r2SCAN+rVV10 predicts that O8Pb3Sb2 in C2/m, no. 12 (+1.5% biaxial strain parallel to (001)) has a mean electron mass of 0.40 electron masses.
hybrid DFT (HSE06) gives CaPbSSe in P4mm, no. 99 a mean electron mass of 0.16 electron masses.
DFT (r2SCAN) predicts that ScB4Sb5 in I-4 has a mean electron mass of 0.82 electron masses.
DFT (PBEsol) gives GeHfO8Sn2 in Cmmm, no. 65 a mean electron mass of 0.27 electron masses.
DFT (PBEsol) predicts that BaSr2Ti3O9 in P-3m1 (+2.4% uniaxial strain along [11-20], other dimensions held) (remark: doubtful: the result may have an error that comes from the set-up or the analysis) has a mean electron mass of 0.56 electron masses.
SCAN+rVV10 gives ordered Mg0.25Cd0.75S0.5Se0.5 in R3m, no. 160 a mean electron mass of 0.15 electron masses.
DFT (PBEsol) gives O6Pb2ScTa in P4/mmm, no. 123 (pressure: 8 GPa) (remark: doubtful) a mean electron mass of 0.42 electron masses.
DFT (r2SCAN) predicts that Se3Y2 in R-3, no. 148 has a mean electron mass of 0.80 electron masses.
LMBJ gives Li7O6Ta in R3, no. 146 (+1.5% shear, axes [11-20] and [1-100]) (remark: doubtful) a mean electron mass of 5.23 electron masses.
hybrid DFT (HSE06) predicts that ordered K0.5Na0.5SrCl3 in R3, no. 146 has a mean electron mass of 0.44 electron masses.
hybrid DFT (HSE06) gives AlLiMg2Se4 in I-42m, no. 121 a mean electron mass of 0.22 electron masses.
DFT (PBEsol) gives Cs2F4O2Te in I4/mmm, no. 139 a mean electron mass of 0.91 electron masses.
DFT (LDA) gives Cs2MgSe3SiTe in Cm, no. 8 (remark: doubtful) a mean electron mass of 0.57 electron masses.
HLE16 gives Br6Ni2Zn in P-31m, no. 162 (remark: doubtful) a mean electron mass of 1.90 electron masses.
HSE06+D3 gives C6H18SSi2 in C2/c, no. 15 (pressure: 2 GPa) a mean electron mass of 0.54 electron masses.
r2SCAN+D3(BJ)-ATM gives C7H5As in Pc, no. 7 a mean electron mass of 2.06 electron masses.
hybrid DFT (HSE06) predicts that MgPb3S4 in C2/m, no. 12 (biaxially strained by +2% in the (001) plane, cell otherwise fixed) has a mean electron mass of 0.27 electron masses.
r2SCAN+D3(BJ) gives C18H12N4 in P-1, no. 2 (remark: doubtful: the cell isn't fully relaxed) a mean electron mass of 1.35 electron masses.
SCAN gives Li2BaNb2O7 in I4/mmm (on the lattice of Li2SrNb2O7) a mean electron mass of 0.43 electron masses.
DFT (PBEsol) predicts that PbTe7Zn6 in R3m, no. 160 has a mean electron mass of 0.86 electron masses.
r2SCAN+D3(BJ) predicts that Al4AsB3N8 in P3m1, no. 156 has a mean electron mass of 0.74 electron masses.
r2SCAN+rVV10 predicts that AlGa6PSb6 in Imm2, no. 44 (remark: doubtful) has a mean electron mass of 0.07 electron masses.
DFT (r2SCAN) predicts that MgZn2InGaO6 in Pm (+1.5% biaxial strain in the (001) plane) has a mean electron mass of 0.23 electron masses.
hybrid DFT (HSE06) predicts that Sc2S2Te in Immm (+1.5% biaxial strain in the (001) plane) has a mean electron mass of 0.62 electron masses.
DFT (PBEsol) gives Rb2SI4 in I4/mmm a mean electron mass of 0.46 electron masses.
hybrid DFT (HSE06) gives beta-SnSe in Cmcm (+3% biaxial strain in the (001) plane) a mean electron mass of 0.21 electron masses.
LAK predicts that Al2Ga5Sb7 in I-4m2, no. 119 (uniaxial [001] strain of +2.4%) has a mean electron mass of 0.06 electron masses.
DFT (r2SCAN) gives CdI2-type SiS2 in P-3m1 (at 2 GPa) a mean electron mass of 0.36 electron masses.
HSE12 gives C26H12Se8 in P-1, no. 2 a mean electron mass of 2.83 electron masses.
DFT (PBEsol) predicts that AgNa2O2Rb in I4/mmm, no. 139 has a mean electron mass of 0.67 electron masses.
GLLB-SC gives C14H14N4O6 in P-1, no. 2 (pressure: 1.5 GPa) (remark: doubtful) a mean electron mass of 4.22 electron masses.
DFT (PBEsol) predicts that AlIn2N3 in P3m1, no. 156 (uniaxial [0001] strain of +0.5%) has a mean electron mass of 0.07 electron masses.